Calculated properties

Q: What does r2SCAN-L give for a neutral La vacancy defect (VLa) in tetragonal LaScPd₆ in No. 123 (supercell size: 32 atoms)?
A: The DOS within ~0.4 eV of EF is 0.637 states/eV per atom.

Task: estimate the MACE-MPA-0 (machine-learned potential) result for a Co substitutional on Bi (CoBi) in alpha-bismuth selenide (1 out of 14) (remark: doubtful: it includes the strain energy of another functional's geometry).
Answer: energy of substitution 1.6 eV

Q: What does DFT-HSE06 give for a neutral Bi-on-Te antisite (next to 2 Bi and 1 Sb) in a sheet of Bi2Sb2S3Te3 (20-atom cell)?
A: The calculated max. energy gap near EF is 0.799 eV and the calculated HOMO-LUMO energy gap ΔEHL is 0.000 eV.

Task: estimate the MACE-MPA-0 (machine-learned potential) result for tetragonal Ti₄Pt₃NiGe₄ in No. 115.
Answer: modulus of rigidity (Hill average) 53.75 GPa, E_Hill 144.5 GPa, single-crystal elastic constant C11 228.3 GPa, single-crystal elastic constant C12 102.3 GPa, single-crystal elastic constant C13 129.5 GPa and single-crystal elastic constant C33 209.0 GPa